First-principles data

| crystal | space group | theory | remark | result |
|---|---|---|---|---|
| Hf2NZn | P63/mmc, hexagonal | DFT (r2SCAN) | - | reflectance (λ = 450 nm) 53 %; reflectance (λ = 550 nm) 50 %; reflectance (λ = 633 nm) 53 %; reflectance (λ = 650 nm) 52 % |
| AlGa2Ti3 | Cmmm, orthorhombic | DFT (r2SCAN) | - | DOS at EF 0.65 per eV per atom |
| CoHf2Rh | P4/mmm, tetragonal | r²SCAN + SOC | - | magnetic anisotropy constant K -0.52 MJ/m³; magnetic anisotropy ΔE -0.22 meV per magnetic atom; spin magnetization 0.26 T |
| ScNiCuSi2 | I-4m2 | DFT (r2SCAN) | metallic, and in good metals electrons carry most of the heat | Pugh's ratio B/G 2.05; longitudinal sound velocity 6.74 km s⁻¹; S-wave velocity VS 3.66 km s⁻¹; average speed of sound 4.09 km s⁻¹; θD 504 K; minimum phonon thermal conductivity 1.3 W m-1 K-1 |
| PScZr2 | Cmcm, orthorhombic | DFT (r2SCAN) | - | ρλ figure of merit along the worst transport axis 58.3 ×10⁻¹⁶ Ω m² |
| C15 TiCo2 | Fd-3m | DFT (r2SCAN) | - | 3d orbital population per Ti atom (occupied states) 2.9; band center ε_3d − EF of occupied Ti states -2.26 eV; 3d orbital population per Co atom (occupied states) 7.8; band center ε_3d − EF of occupied Co states -2.86 eV |
| Ga3Sc5Zn | P63/mcm, hexagonal | DFT (r2SCAN) | - | formation energy -0.57 eV per atom |
| Ac3RuO6(BO3) | P63 | DFT (r2SCAN) | - | modulus of the Ru atomic spin moment with SO coupling 0.98 Bohr magnetons |
| CrFeAs | F-43m | DFT (r2SCAN) | - | interband contribution to ε2 at 0.5 eV 23; interband contribution to ε2 at 0.75 eV 25; interband contribution to ε2 at 1 eV 14; interband contribution to ε2 at 1.25 eV 12; interband contribution to ε2 at 1.5 eV 15; interband contribution to ε2 at 2 eV 19 |
| C3H4N4 | P21/c, monoclinic | r²SCAN + SOC | - | SOC-induced valence-band spin splitting 0.00 meV; k-linear spin-splitting coefficient of the valence band 0.00 eV Å; spin-orbit-induced spin splitting in the conduction band 0.00 meV; spin-splitting parameter α of the conduction band 0.00 eV Å |
| CsF6KMo | P-31c, trigonal | r²SCAN+U | - | calculated VBM–CBM gap 1.95 eV |
| KN2Pa | R-3m, rhombohedral | r²SCAN shifted to the HSE06 gap + SOC | - | ordinary refractive index at 589 nm 2.61; c-axis refractive index at 589 nm 2.17 |